Simulation summary

bare TiN(100), reaction C4H9S* → C4H9* + S* at a full inhibitor layer of butanethiol (bound by BuSH → C4H9S* + ½ H2; 5.6 per nm²), 1.78 nm² cell | r2SCAN+rVV10 | Bader partial charge on the reacting Ti atom in the transition-state structure: 1.92 e | Bader partial charge on the reacting C atom in the transition-state structure: -0.34 e | Bader partial charge on the reacting S atom in the transition-state structure: -0.76 e
bare (101) face of anatase-phase TiO₂, reaction Hf(NMe2)4 → Hf(NMe2)3* + NMe2* (dissociative adsorption), lateral cell area of 1.16 nm² | r2SCAN+rVV10 (remark: crowded by its periodic images) | q_Bader of the reacting Ti atom at the TS: 2.31 e | q_Bader of the reacting O atom at the TS: -1.25 e | q_Bader of the reacting Hf atom at the TS: 2.52 e | q_Bader of the reacting N atom at the TS: -1.20 e
clean (001) surface of C54-type TiSi₂, reaction Hf(NMe2)4 → C8H23HfN4* + H* (by C-H scission; Hf(NMe2)4 = tetrakis(dimethylamido)hafnium) at a full inhibitor layer of pyridine (bound by pyridine → C5H4N* + H*; 3.8 per nm²), slab cell with a surface area of 1.57 nm² | r2SCAN+rVV10 (remark: the slab has a lower form) | Bader partial charge on the reacting Ti atom in the transition-state structure: 1.34 e | Bader partial charge on the reacting Si atom in the transition-state structure: -0.61 e | Bader partial charge on the reacting C atom in the transition-state structure: 0.57 e | Bader partial charge on the reacting H atom in the transition-state structure: -0.47 e